DFT results

H|Ge2Si1|H at −0.7% strain with 15×10¹² electrons per cm² by Quantum ESPRESSO (PBE, charged gate) => Stark shift of the gap 52 meV, gate voltage 2.33 V, capacitance-equivalent thickness 1.73 nm
HfO2: polar orthorhombic HfO2 with 1 La and 1 Zr added, and 2 Hf and 1 O removed, in charge state −2, structure 18ab95 by DFT-r2SCAN => energy from the start -0.47 eV
TlSbF8 (space group P-1) by r²SCAN+rVV10 => density-of-states mass of the electrons 0.75 mₑ, electron mass in the lightest direction 0.70 mₑ, electron mass in the heaviest direction 0.79 mₑ, electrons' distance to the next band at their edge 3.54 eV, density-of-states mass of the holes 17.04 mₑ, hole mass in the lightest direction 3.90 mₑ
Fe5S12 (space group P-1), spin-restricted by r²SCAN+rVV10 => density 4.57 g/cm³, cohesive energy 4.06 eV/atom, states at Fermi level 0.19 per eV per atom